Calculated properties

Compound	Space group	Case	Theory	Remark	Result
a-In–Ga–Zn–O with cation ratio In:Ga:Zn = 2:1:2	-	Zn atom (bonded to 5 O; 3.66 Å from the defect) at an O vacancy holding two H (charge 0; as two H on metals; the missing O was bonded to 2 In, 1 Ga and 1 Zn; nearest metals Zn at 1.9 Å, In at 2.2 Å, Ga at 2.3 Å, In at 2.6 Å and Zn at 3.1 Å)	HSE06 on r2SCAN geometries	such values missed their lab check; a learned potential made the glass; includes a lasting rearrangement of the glass	⁶⁷Zn quadrupolar coupling constant C_Q 20.7 MHz
rutile GeO2	P42/mnm	Hf on Ge's site, neutral, 1e20 defects/cm³	HSE06 (partly with r2SCAN force constants) + T-matrix and Boltzmann transport	the same calculation in r2SCAN missed its lab check	avg. phonon-defect scattering rate (ΔM only, f = 1.5 THz) 0.41 ns⁻¹; avg. phonon-defect scattering rate (ΔM only, f = 2 THz) 1.6 ns⁻¹; avg. phonon-defect scattering rate (ΔM only, f = 3 THz) 20 ns⁻¹; avg. phonon-defect scattering rate (ΔM only, f = 4 THz) 130 ns⁻¹; avg. phonon-defect scattering rate (ΔM only, f = 6 THz) 45 ns⁻¹; avg. phonon-defect scattering rate (ΔM only, f = 8 THz) 30 ns⁻¹
O vacancy with added H near the amorphous Al₂O₃/amorphous InGaZn₄O₇ interface	-	6.4 Å into the amorphous InGaZn4O7 from interface 1	r2SCAN meta-GGA	one site in one model; the passivant doesn't stay bonded at the defect; includes a wider rearrangement of the stack; not checked against measurements	energy required to remove the H atom to a free neutral atom at fixed defect charge +1 3.65 eV; binding energy Eb referenced to an isolated H atom, positive for a bound state, for the Fermi level at the conduction band minimum of amorphous InGaZn₄O₇ 3.31 eV
SiBCN (amorphous, 8 at% H, model formula Si₂₈B₂₄N₅₄C₈H₁₀)	-	one CO2 molecule	transition-state theory on r2SCAN+rVV10	not checked against measurements; the glass is a bond-switching model; may hold only below about 10^3 Pa; for the intact gas, which may also react with the glass; may be too low, as a cell with no path isn't counted; uncertain by an order of magnitude or more; a real film may be far more permeable; in some cells the gas reacts beyond the saddle	base-10 logarithm of the dilute-gas permeability P in mol/(m s Pa) at 25 °C, median across 3 cells -28.8
one Al atom on free-standing pristine monolayer 1H-WSe2, at 2% biaxial tension	-	where it lands	r2SCAN+rVV10	this method missed its lab check	atom–sheet distance, measured from the sheet's mid-plane 3.41 Å
low-density amorphous InGaZnO₄ (4.75 g/cm³)	-	O atom (neighbours Zn at 1.88 Å (which has 3 O), Zn at 1.94 Å (4 O), In at 2.12 Å (4 O); 2.99 Å from the defect) at an O vacancy (charge +1; the missing O was bonded to 3 In; nearest metals In at 2.2 Å, In at 2.3 Å, In at 3.0 Å, Zn at 3.2 Å and In at 3.7 Å)	HSE06 on r2SCAN geometries	a learned potential made the glass; this form is never the stable one in HSE06	s-orbital spin population in the atom's PAW sphere 0.009 electrons; on-site p spin magnetisation within the PAW radius 0.035 electrons
gas-phase reaction Cu(Me-amd)2 → Cu(Me-amd) + Me-amd	-	Me-amd: N,N'-dimethylacetamidinato	a collision-limit estimate on r2SCAN-D4//PBE0-D3(BJ)	not checked against measurements	upper-limit estimate of log10(k∞ / s⁻¹) at T = 200 °C -13.2; upper-limit estimate of log10(k∞ / s⁻¹) at T = 300 °C -7.5; upper-limit estimate of log10(k∞ / s⁻¹) at T = 400 °C -3.4
Ru(CH3NC(CH3)NCH2)(Me-amd)(CO)2 adsorbed on Ru(10-11)	-	Me-amd: N,N'-dimethylacetamidinate	rev-vdW-DF2	this method missed its lab check	formation energy referenced to solid Ru and gas-phase CH₄, NH₃, H₂O and H₂ 7.84 eV